Computed values

formula  space group  theory  remark  magnetization M [Bohr magnetons per atom]
Sr2RhO5  P21/c  r2SCAN  -  0.00
Cu2VS2  P1  r2SCAN+rVV10  -  0.00
calcium silver hafnium oxide (CaAg$_2$HfO$_4$)  P2, monoclinic  r2SCAN  -  0.00
barium indium fluoride (Ba$_2$InF$_7$)  Pnma, orthorhombic  r2SCAN  -  0.00
GeNb$_4$Te$_8$  Imm2, orthorhombic  r2SCAN  -  0.02
tantalum platinum carbide (Ta$_3$Pt$_4$C)  P6$_3$/m, hexagonal  r2SCAN  the magnetic order is undecided  0.15
zirconium platinum boride (Zr$_3$PtB$_3$)  Amm2, orthorhombic  r2SCAN  -  0.00
cesium telluride (Cs$_2$Te)  P6$_3$/mmc, hexagonal  r2SCAN+rVV10  -  0.00
zinc tin selenide (Zn$_3$SnSe$_5$)  C222, orthorhombic  r2SCAN+rVV10  -  0.00
Co$_3$Ni$_4$ intermetallic  I4/mmm, tetragonal  r2SCAN  -  1.21
AuSb4P5  P21  r2SCAN+rVV10  -  0.00
copper arsenide (Cu$_2$As)  Fm$\bar{3}$m, cubic  r2SCAN+rVV10  -  0.00
Ag2TeO2  Pc  r2SCAN+rVV10  -  0.00
BiP2O6F  P-1  r2SCAN+rVV10  -  0.00
scandium indium nitride (ScInN$_2$)  P$\bar{4}$m2, tetragonal  r2SCAN  -  0.00
ScGaTe$_2$Se  Cmc2$_1$, orthorhombic  r2SCAN+rVV10  -  0.00